Computed values

amorphous Al2O3 surface bearing 7.2 OH groups per nm², reaction [C11H19O2]* + MoO2Cl2 → Cl* + [C11H19O2]MoO2Cl* at a full inhibitor layer of 2,2,6,6-tetramethyl-3,5-heptanedione (enol) (bound by Hthd + OH* → C11H19O2* + H2O; 1.8 per nm²), less one molecule per cell,, 1.11 nm² supercell; r²SCAN+rVV10 (remark: one patch of a glass that a learned potential made; the slab has a lower form); Bader net atomic charge of the reacting Al at the saddle point: 2.59 e; Bader net atomic charge of the reacting O at the saddle point: -1.26 e; Bader net atomic charge of the reacting Mo at the saddle point: 2.47 e; Bader net atomic charge of the reacting Cl at the saddle point: -0.47 e